Computed values

* AuAg4CuSn4 (Pm): DFT-r2SCAN near-Fermi-level density of states (DOS, window half-width ≈ 0.2 eV) 0.298 states/eV per atom